Simulation summary

* Hf(P₂S₆)₂ [I4₁/a]: r²SCAN hafnium phonon band centre 111 cm-1, phosphorus phonon band centre 399 cm-1, sulfur phonon band centre 247 cm-1
* SnBS₃ [P2₁/c], valence-band holes: HSE06 + spin-orbit coupling thermopower at 300 K for a doping level of 1e+18 cm⁻³ 654 μV K⁻¹, thermopower at 300 K for a doping level of 1e+19 cm⁻³ 455 μV K⁻¹, thermopower at 300 K for a doping level of 1e+20 cm⁻³ 261 μV K⁻¹, thermopower at 300 K for a doping level of 1e+21 cm⁻³ 90 μV K⁻¹